[r2SCAN] GaAs in F-43m, under a constant hydrostatic pressure of 8 GPa, in tension along [100], other stresses relaxed, stress and strain counted from the hydrostatic state (remark: not checked against measurements; in r2SCAN an instability sets in before the peak): ideal tensile strength (first peak of the true stress) = 25.9 GPa, engineering tensile strain at the peak stress = 28.7 %
[PBEsol] aluminium nitride in No. 186, ordered alloy with B substituting for 1 of 4 Al atoms, wurtzite structure, neutral Al3BN4 cell of symmetry P3m1, B fills whole (0001) planes, in tension along [0001], other stresses relaxed (remark: not checked against measurements; earlier instabilities weren't tested): ideal tensile strength (first peak of the true stress) = 49.9 GPa, engineering tensile strain at the peak stress = 16 %, change in the ideal tensile strength from the pure host's = 21.5 %
[r2SCAN] gallium mononitride in No. 186, wurtzite structure, under a constant hydrostatic pressure of 8 GPa, in tension along [0001], other stresses relaxed, stress and strain counted from the hydrostatic state (remark: not checked against measurements): ideal tensile strength (first peak of the true stress) = 44.7 GPa, engineering tensile strain at the peak stress = 15.8 %
[HSE06 on r²SCAN geometries] Si in Fd-3m, ordered alloy with In on 1 of 16 Si sites, neutral Si15In cell of symmetry F-43m, in tension along [111], other stresses relaxed (remark: not checked against measurements; a rough estimate, from a coarse k-mesh; earlier instabilities weren't tested): ideal tensile strength (estimated at r2SCAN's peak strain) = 19.5 GPa
[PBEsol] iridium(IV) oxide in No. 136, rutile-type structure, in tension along [100], other stresses relaxed (remark: the same calculation in r2SCAN missed its lab check): ideal tensile strength (first peak of the true stress) = 51.2 GPa
[PBEsol] Al in Fm-3m, under a constant hydrostatic pressure of 4 GPa, in tension along [100], other stresses relaxed, stress and strain counted from the hydrostatic state (remark: not checked against measurements; in r2SCAN an instability sets in before the peak): ideal tensile strength (first peak of the true stress) = 17.4 GPa, engineering tensile strain at the peak stress = 40 %
[r2SCAN] Σ3 (111)[1-10] symmetric tilt grain boundary in CsCl-type IrAl, pulled along its normal at 0 K with the lateral lattice held, 32-site bicrystal 4.2 Å across at its narrowest with boundaries 14 Å apart, 450 eV cutoff (remark: not checked against measurements; usually a few % past an instability): ideal tensile strength (the highest normal stress) = 29.2 GPa
[HSE06 on r²SCAN geometries] ceric oxide in No. 225, fluorite-type structure, in tension along [110], other stresses relaxed (remark: the same calculation in r2SCAN missed its lab check; in r2SCAN an instability sets in before the peak): ideal tensile strength (estimated at r2SCAN's peak strain) = 18.2 GPa
[RPBE] titanium(III) nitride in No. 225, in tension along [111], other stresses relaxed (remark: the same calculation in r2SCAN missed its lab check; in r2SCAN an instability sets in before the peak): ideal tensile strength (first peak of the true stress) = 96.6 GPa
[HSE06 on r²SCAN geometries] gallium sesquioxide in No. 12, β-gallia-type structure, axes b < c < a, β = 104°, in tension along [10-1], other stresses relaxed (remark: the same calculation in r2SCAN missed its lab check; in r2SCAN an instability sets in before the peak): ideal tensile strength (estimated at r2SCAN's peak strain) = 14.2 GPa
[RPBE] Ta in Im-3m, under a constant hydrostatic pressure of 8 GPa, in tension along [111], other stresses relaxed, stress and strain counted from the hydrostatic state (remark: not checked against measurements; in r2SCAN an instability sets in before the peak): ideal tensile strength (first peak of the true stress) = 31.6 GPa, engineering tensile strain at the peak stress = 35 %
[r2SCAN] indium monophosphide in No. 216, in tension along [110], other stresses relaxed (remark: this method missed its lab check): ideal tensile strength (first peak of the true stress) = 11.5 GPa, ratio of the ideal strength to the Young's modulus = 0.125